Calculations on As2Se3 (space group Pnma) with HSE06+D3(BJ) yield a calculated energy band gap of 0.99 eV. In the lab, As2Se3 (phase not stated) shows an optical gap of 1.78 eV (single crystal, 298 K, photon energy where absorption coefficient is 100 cm-1).

With GGA-PBEsol, we obtain for trigonal NbTaHf (space group P3m1, no. 156) a room-temperature resistivity of 51.6 μΩ·cm.